Computed values

compound  symmetry  theory  calculated band gap [eV]
ordered W$_{0.25}$Mo$_{0.75}$Se$_{0.25}$Te$_{1.75}$  Pm  rev-vdW-DF2  0.00